The reaction Si-CH3 + HBr → Si-Br + CH4 of one molecule with one Si-CH3 bond in methylated silica glass (SiCOH) with equal numbers of methyl groups and Si atoms (simulation cell Si22C22O33H66) (at one 1.84 Å bond picked as typical, with the attacked Si bonded to O at 1.63, O at 1.63, O at 1.63 and C at 1.84 Å, and the leaving C to 3 H and 1 Si at angles of 111°, 111° and 111° to the bond, in the product) was studied in r²SCAN+rVV10 (remark: the glass is a bond-switching model), where its r(Si_attacked–Br_molecule) equals 2.21 angstrom. Within PBEsol on HSE06 geometries, the potassium–zirconium complex (K_i–Zr_Si) in low quartz (SiO2) (charge 0, spin 1/2, about C1 symmetry, nucleus: O with 2 Si at 1.62 Å, 3.31 Å from the atom with the most spin) (remark: this charge is never the stable one) is found to have an a_iso(¹⁷O) of -26.0 MHz, a uniaxial hyperfine constant b of the oxygen-17 nucleus (A∥ = a + 2b) of -0.58 MHz, an e²qQ/h for ¹⁷O of -5.05 MHz and a N↑ − N↓ in the atom's Voronoi cell of 0.019 electrons. Within r2SCAN meta-GGA, an O atom (bonded to 2 In and 2 Zn; 2.63 Å from the defect) at an O vacancy (charge 0; the missing O was bonded to 4 In; nearest metals In at 1.4 Å, In at 2.0 Å, In at 2.4 Å, In at 2.5 Å and Zn at 3.3 Å) in amorphous In-Zn oxide (In:Zn = 1:1) (remark: not checked against measurements; a learned potential made the glass; with the core hole its sign may differ) is found to have an initial-state O 1s core-level binding energy shift relative to the O average in the defect-free film of 0.43 eV and an initial-state ΔBE(O 1s) vs. the same atom without the defect of 0.17 eV. The vacancy–germanium complex (VC–GeSi) in 4H-SiC (P6_3mc) (4H polytype, charge -2, on the C site with 4 Si at 1.89 Å and the Si site with 4 C at 1.89 to 1.90 Å, atom: C with 3 Si at 1.86 to 1.88 Å and 1 Ge at 2.04 Å, 2.0 Å from the defect) was studied in r²SCAN ΔSCF (remark: such values missed their lab check), where its C 1s binding energy shift with respect to the corresponding site in the pristine bulk equals -0.78 eV, its C 1s XPS chemical shift vs. the mean of all carbon sites in the defect-free crystal equals -0.75 eV, its C 1s initial-state CLS vs. the equivalent site in defect-free bulk equals -0.55 eV and its core-hole screening component of the carbon 1s XPS chemical shift vs. the same crystallographic site in the defect-free crystal equals -0.23 eV. Within rev-vdW-DF2, the reaction Ru(C6H6)(chd)* → Ru(cyclo[CH2CHCHCHCHCH])(C6H6)* + H* on Ru(10-15) precovered with 5.9 O per nm² (1.69 nm² cell, chd: 1,3-cyclohexadiene) (remark: this method missed its lab check on clean surfaces' barriers; the barrier may be far too high, as the path may not begin at the reactant's lowest pose; the layer rearranges into a higher form than its reference, and a lower one may exist; the search may have missed a lower arrangement of the layer; the barrier may be too low, as DFT didn't follow the whole path) is found to have a transition-state energy relative to the gas-phase reactant of -2.68 eV. The hydrogen–magnesium complex (H_i–Mg_Hf) in baddeleyite-type HfO2 (M_tot = 1 μ_B at q = 0, M_tot = 0 μ_B at q = -1) was studied in DD-r²SCAN (remark: one charge is never the lowest (negative U); such values missed their lab check), where its vertical emission energy for recombination of a conduction band electron with the defect in charge state 0 equals 3.74 eV. Within r²SCAN molecular dynamics, the recoil ejection of Ti from the surface of fluorinated anatase TiO2(001), with 4.7 terminal F per nm² (kick along the outward normal to the Ti atom, which has 5 Ti-O bonds to the surface and lies 1.67 Å below the highest atom, 1.28 nm² cell at 0 K, one trajectory after a recoil of 15.93 eV, the departing fragment being the kicked atoms with any ligands that hung on them, less any that have broken away) is found to have a μ of the departing fragment within its integration spheres at 88.8 fs of 0.00 μB, a μ of the departing fragment within its integration spheres at 121.8 fs of 0.00 μB and a μ of the departing fragment within its integration spheres at 151.75 fs of 0.00 μB. perovskite SrTiO3 with 2 Pb for Sr in 8 formula units (one quasi-random cell, stress-free, space group Pm, pseudocubic axes a ≤ b ≤ c) was studied in DFT-LDA (remark: the same calculation in r2SCAN+rVV10 missed its lab check; the cell is polar, so this may be a frozen ferroelectric's response; omits the quantum motion that keeps real SrTiO3 non-polar), where its soft-mode wavenumber along a equals 30 cm-1, its wavenumber of the soft transverse optical phonon polarised along b equals 47 cm-1, its soft-mode frequency along the c axis equals 47 cm-1, its relative contribution of the soft mode to the lattice dielectric constant along a equals 0.62, its fraction of the b-axis ionic permittivity due to the soft mode equals 0.21 and its relative contribution of the soft mode to the lattice dielectric constant along c equals 0.13. Within r²SCAN+rVV10, a top Al atom (originally bonded to 5 F) carrying 1 C2H5 (the surface has 1 F fewer) on α-AlF3(11-20) (1.39 nm² supercell) is found to have an atoms-in-molecules (AIM) Bader charge of Al of 2.55 e, an overall QTAIM (Bader) charge of the ligands of -0.70 e, an outward shift of the Al atom of 0.07 angstrom, a shortest Al–surface bond length of 1.79 angstrom and a number of unbroken bonds between the Al atom and the surface of 4. Within HSE06 hybrid DFT, Al on Ge's site next to S on Ge's site in diamond-cubic Ge (Fd-3m) (at the measured lattice, charge 0, spin 1/2, about C3v symmetry, nucleus: Ge with 4 Ge at 2.45 to 2.46 Å, 9.78 Å from the atom with the most spin, mean of 3 alike) (remark: the cell is far too small for this state; sensitive to the k-mesh; rough, as it's sensitive to the k-mesh; the isotropic part lacks core polarization) is found to have a germanium-73 hyperfine tensor eigenvalue closest to zero of -5.62 MHz, a ⁷³Ge A-tensor principal component (second largest in magnitude) of -5.63 MHz and a principal component of A(⁷³Ge) with the largest absolute value of -5.90 MHz. Within LAK on r²SCAN geometries, an O atom (neighbours Ga at 1.88 Å (which has 4 O), Ga at 1.91 Å (3 O), Ga at 1.95 Å (4 O); 2.7 Å from the defect) at an O vacancy holding one H (charge 0; as H on metal; the missing O was bonded to 3 Ga; nearest metals Ga at 1.9 Å, Ga at 2.1 Å, Ga at 2.1 Å, Ga at 3.1 Å and Ga at 3.6 Å) in Ga2O3 with an amorphous structure (remark: not checked against measurements; a learned potential made the glass; this form is never the stable one in HSE06) is found to have a ¹⁷O isotropic hfcc of -127 MHz, a ¹⁷O hyperfine principal value (smallest in magnitude) of -119 MHz, an intermediate-magnitude principal value of the ¹⁷O hyperfine tensor of -119 MHz and a principal ¹⁷O HFCC (largest in magnitude) of -143 MHz. the aqueous equilibrium [Mn(SO4)(H2O)5] + SO4²⁻ ⇌ [Mn(SO4)2(H2O)4]²⁻ + H2O (ligand, in any protonation state: sulfate) was studied in r²SCAN-D4/SMD//B3LYP-D4 with no outer waters (remark: the same calculation in ωB97M-V/SMD missed its lab check; the method's mean absolute error on like measurements is 10.1 log units), where its log10 of the complex formation constant at 25 °C equals 8.4. the vapor-phase conversion of Pt(CH2CHCH2)2 and SiCl(CH3)3 into Pt(CH2CHCH2)Cl and Si(CH2CHCH2)(CH3)3 by exchange of ligands was studied in ωB97X-D3(BJ), where its Pt-Cl distance (new bond, first product) equals 2.24 angstrom, its Mayer bond order of the first product's new platinum–chlorine bond equals 0.94, its Hirshfeld charge q(Pt) in the first product equals 0.25 e, its Si–C internuclear separation for the new bond in the second-listed product equals 1.89 angstrom, its MBO of the newly formed Si–C bond in product 2 equals 1.03 and its q_Hirshfeld(Si) in product 2 equals 0.39 e. The nitrogen–germanium complex (NO–GeY) in cubic Y2O3 (Ia-3) (charge +1, spin 1/2, on the Y site with 6 O at a mean 2.28 Å, about C1 symmetry, nucleus: O with 4 Y at 2.22 to 2.36 Å, 3.16 Å from the atom with the most spin) was studied in HSE06 hybrid DFT, where its site-projected net spin of p character (PAW sphere) equals 0.015 electrons. Within r²SCAN+rVV10, FE Hf0.5Zr0.5O2(111) (Pca2_1) between (111)-oriented rhodium plates with no voltage across them (6 cation planes thick, ordered alloy, fcc Rh strained to fit the film, abrupt single-domain model, polarization counted from cubic fluorite, with 1/2 H added for each outermost cation at its top interface, polarized away from the top interface, planes counted from the interface that the polarization points away from) (remark: not checked against measurements) is found to have a DOS at the Fermi level in cation layer 1 of 0.034 per eV per cation, a DOS at the Fermi level in cation layer 2 of 0.0019 per eV per cation, a DOS at the Fermi level in cation layer 3 of 0.00012 per eV per cation, a DOS at the Fermi level in cation layer 4 of 0.00019 per eV per cation, a DOS at the Fermi level in cation layer 5 of 0.0038 per eV per cation and a DOS at the Fermi level in cation layer 6 of 0.068 per eV per cation. Sb-doped GaAs (F-43m, 6.25% of As sites substituted, 1.4×10²¹ cm⁻³) (without spin-orbit coupling, periodic arrangement of neutral dopant atoms, undoped bulk r2SCAN cell dimensions) was studied in LAK on r²SCAN geometries (remark: not checked against measurements), where its impurity scattering potential for electrons (rms matrix element times cell volume) at q = 1.11 Å⁻¹ and 0.41 eV from the conduction band edge equals 43 eV Å³. Within HSE06 ΔSCF on r²SCAN geometries, an In atom (with a share of the trapped electrons; neighbours O at 2.16, 2.17, 2.30 and 2.36 Å; nearest metal Ga at 2.66 Å; 4.73 Å from the defect) at an O vacancy holding one H (charge -1; as H on metal; the missing O was bonded to 2 In and 1 Ga; nearest metals In at 2.0 Å, Ga at 2.2 Å, In at 2.3 Å, In at 3.4 Å and Ga at 3.6 Å) in amorphous In-Ga-Zn-O (In:Ga:Zn = 3:1:1) (remark: not checked against measurements; a learned potential made the glass; metals trap two of the electrons, and in HSE06 such forms are almost never as stable as charge +1; without the cell's charged background, about 0.2 eV higher per unit of positive charge) is found to have an In 3d BE shift vs. mean In BE of the defect-free film of -0.18 eV. Li on Ga's site next to O on N's site in wurtzite GaN (P63mc) (charge 0, spin 1/2, about Cs symmetry) was studied in DD-PBE0 on HSE06 geometries, where its total gallium spin population equals -0.02 electrons, its total lithium spin population equals 0.02 electrons, its total nitrogen spin population equals 0.99 electrons and its total oxygen spin population equals 0.00 electrons. Within r²SCAN with a full core hole, an O atom (of a hydroxyl; neighbours Zn at 2.06 Å (which has 4 O), Zn at 2.14 Å (5 O), Ga at 2.15 Å (5 O); H at 0.970 Å; 0.97 Å from the defect) at interstitial H (charge +1; as a hydroxyl; nearest metals Zn at 2.5 Å, Zn at 2.5 Å, Ga at 2.7 Å, Zn at 2.9 Å and Zn at 3.3 Å) in amorphous gallium-zinc oxide (1:5 Ga:Zn) (remark: such values missed their lab check; a learned potential made the glass) is found to have a shift in the O K-edge absorption threshold with respect to the same atom without the defect of 1.04 eV and a shift of the intensity-weighted mean energy of the O K-edge absorption vs. the same atom with the defect absent of 0.53 eV. A Ga atom (bonded to 4 O at 1.83 to 1.95 Å) (the 3rd highest in coupling of 3 such) in amorphous In-Ga-Zn-O (In:Ga:Zn = 1:4:1) (pristine, quenched model 7) was studied in LAK on r²SCAN geometries (remark: such values missed their lab check; a learned potential made the glass; the sign means little, as η is near 1), where its C_Q (e²qQ/h) of ⁷¹Ga equals 16.3 MHz. the reaction MoH(cyclo[CCHCHCHCH])(CO)3* → MoH(CO)3* + cyclo[CCHCHCHCH]* on Mo(110) was studied in harmonic transition-state theory on RPBE//rev-vdW-DF2 (remark: an adsorbate's ring lies on the surface, and has nearly left its metal; the barrier may be far too high, as the path may not begin at the reactant's lowest pose), where its log10(kf/s⁻¹) at 200 °C equals 6.7, its log10(kf/s⁻¹) at 300 °C equals 7.8 and its log10(kf/s⁻¹) at 400 °C equals 8.6. Within PBEsol on HSE06 geometries, the silicon–nitrogen complex (SiC–NC) in diamond (C) (q = 0, S = 1/2, approximate Cs symmetry) is found to have a total carbon spin population of 0.81 electrons, a total nitrogen spin population of 0.18 electrons and a total silicon spin population of 0.01 electrons. An O atom (neighbours Ga at 1.81 Å (which has 4 O), Zn at 1.90 Å (4 O), Zn at 1.97 Å (4 O); 2.46 Å from the defect) at an O vacancy (charge 0; the missing O was bonded to 2 Ga and 2 Zn; nearest metals Ga at 1.5 Å, Zn at 1.6 Å, Zn at 2.3 Å, Ga at 2.7 Å and Ga at 3.5 Å) in amorphous In-Ga-Zn-O (In:Ga:Zn = 1:3:6) was studied in r2SCAN meta-GGA (remark: not checked against measurements; a learned potential made the glass; with the core hole its sign may differ), where its initial-state O 1s core-level binding energy shift relative to the O average in the defect-free film equals 0.03 eV and its initial-state ΔBE(O 1s) vs. the same atom without the defect equals 0.41 eV. one Ta atom adsorbed on 6% biaxially tensile-strained free-standing pristine monolayer h-BN was studied in r²SCAN+rVV10 (remark: this method missed its lab check), where its binding energy at the most stable site, relative to the free atom (positive = bound) equals 1.35 eV, its transition-state energy relative to the isolated atom, for passage through the sheet equals 0.40 eV, its energy at the most stable site relative to bulk Ta equals 6.95 eV and its energy change on moving one Ta atom from the bulk to the transition state for crossing the sheet equals 8.71 eV.